First-principles data

formula; symmetry; case; functional; remark; result
Ni₃Co₃Ge₂Si₂; #8; -; DFT (LDA); -; near-Fermi-level density of states (DOS, window half-width ≈ 0.2 eV) 0.765 states/eV per atom
Si2H12B2N2; P21/c; -; hybrid DFT (HSE06); -; calculated direct gap Eg,dir 5.301 eV
RhCoCl₆; #148; pressurized to 3 GPa; rMS-RPBEl; -; net magnetization 0.5 μB/atom
CuAg₃Br₈; #166; pressurized to 4 GPa; OFR2; -; near-Fermi-level density of states (DOS, window half-width ≈ 0.4 eV) 0.759 states/eV per atom
W₃V; #71; biaxial ε∥ = -2.4%, (010) plane; DFT (r2SCAN); -; "lattice parameter a 3.055 angstrom; b-axis length 4.528 angstrom; lattice constant c 8.608 angstrom; density 16.80 g/cm^3; mean nearest-neighbour (NN) spacing 2.630 angstrom; min. V–1NN distance 2.622 angstrom"
NiMo₂Ti; #166; -; PET-OMat-S (machine-learned potential); -; average volume per atom 15 A^3/atom
InAgIrMg; #215; -; DFT (PBEsol); -; formation energy -0.2 eV per atom
C₁₃H₉NSe; #19; pressurized to 4 GPa; HSE06+D3(BJ); doubtful: the cell isn't fully relaxed; lowest Γ-point phonon frequency excluding acoustic modes (imaginary reported as negative) 33.07 cm-1